ZnEt2 adsorbed on bare hexagonal La2O3(0001) (associative (non-dissociative) adsorption at 0.83 nm⁻²) was studied in rev-vdW-DF2//r²SCAN+rVV10 (remark: not checked against measurements), where its adsorption energy (negative if bound) equals -0.81 eV. Within r²SCAN, a Si dangling bond (backed by two O and one Si) with added H near the interface of SiO2 on Si(110) (1.4 angstroms inside the SiO2 (amorphous) from interface 1) (remark: one site in one model; a lower structure may be missing; the same calculation in HSE06 missed its lab check) is found to have an energy change on passivation, with atoms exchanged with H2 molecules and the Fermi level at the centre of the silicon band gap (negative if energy is released) of -1.50 eV. Within r²SCAN, tetragonal (P42/nmc) ZrO2 with Ge on 12.5% of the cation sites, with the dopants clustered on neighbouring sites (stress-free, Zr28Ge4O64 cell) (remark: not checked against measurements) is found to have a mean optical dielectric constant of 4.96. Within transition-state theory on RPBE, an isolated Mo adatom on Co(0001) with 25% Ga in the top layer (remark: not checked against measurements; the added element's arrangement is assumed) is found to have a site-to-site jump frequency per path along the easiest direction at 25 °C of 0.0055 s⁻¹, a site-to-site jump frequency per path along the easiest direction at 100 °C of 5.9 s⁻¹, a site-to-site jump frequency per path along the easiest direction at 250 °C of 17000 s⁻¹ and a site-to-site jump frequency per path along the easiest direction at 400 °C of 1.4e+06 s⁻¹. Within RPBE on r²SCAN geometries, 1/3[-1-123](11-22) slip in yttrium (Y) in P63/mmc (remark: not checked against measurements) is found to have an unstable stacking fault energy γ_usf with relaxation only normal to the slip plane of 665 mJ/m². The reaction [O]* + MoO2Cl2 → Cl* + [O]MoO2Cl* at a full inhibitor layer of butanoic acid (bound by nPrCOOH → C4H7O* + O* + ½ H2; 3.9 per nm²) on clean Mo(110) (surface cell area 1.54 nm², p = 10 Pa) was studied in transition-state theory on rev-vdW-DF2//r²SCAN+rVV10 (remark: not checked against measurements; the product can fall back, so it assumes a further step that takes 1 s; with estimated vibrations), where its lg(r_net / s⁻¹) per site, competing pathways excluded, T = 250 °C equals -0.9, its lg(r_net / s⁻¹) per site, competing pathways excluded, T = 400 °C equals -3.9 and its lg(r_net / s⁻¹) per site, competing pathways excluded, T = 550 °C equals -5.7. Ge-substituted GaN (P63mc, Ga-site dopant fraction 1.39%, dopant density 6.1×10²⁰ cm⁻³) (periodic dopants in charge state q = 0, undoped lattice parameters from r2SCAN, w/o SOC) was studied in TASK on r²SCAN geometries (remark: the same calculation in HSE06 missed its lab check), where its Burstein–Moss shift ΔE_BM (undoped host, rigid bands, same electron concentration) equals 1.070 eV, its optical effective mass of the undoped host in the rigid-band approximation at the same electron concentration equals 0.363 m0 and its bare plasma energy for the same number of electrons in the rigid bands of the undoped host equals 1.52 eV. A pair made of interstitial H and interstitial H (H_{i}–H_{i}) in alpha-quartz silica (charge -1, spin 1/2, about C2 symmetry, nucleus: Si with 4 O at 1.58 to 1.63 Å, 2.71 Å from the atom with the most spin, mean of 2 alike) was studied in PBEsol on HSE06 geometries (remark: this charge is never the stable one), where its integrated spin magnetization in the atom's Voronoi volume equals 0.004 electrons.